Computed values

Si5C7 [Cm], biaxial ε∥ = +0.5%, (010) plane
functional: SevenNet-l3i5 (machine-learned potential)
volume per atom: 11 Å³ per atom

ordered Al0.75Ga0.25P [P-43m], uniaxial strain ∥ [001]: +0.75%
functional: SCAN
computed electronic band gap: 1.9 eV

PtTe2 [P-3m1]
functional: LDA (VWN)
average DOS within approximately ±0.2 eV of the Fermi level: 0.422 states/eV per atom
mean carrier speed at the Fermi energy: 5.935 10⁵ m/s

HfSiC2 [P6_3mc]
functional: GGA-PBE
remark: doubtful
mean clamped-ion dielectric constant: 12.21
static refractive index n(0) averaged over directions: 3.495